- lead zirconium titanium oxide (Pb₃ZrTi₂O₉) [P4mm, tetragonal]: DFT-PBE lattice constant a 3.924 Å, c 13.99 Å, crystallographic density D_x 7.341 g/cm3, mean nearest-neighbour distance 2.038 Å, shortest Zr–neighbor distance in the first coordination shell 1.934 Å, longest Zr bond length in the first coordination shell 2.073 Å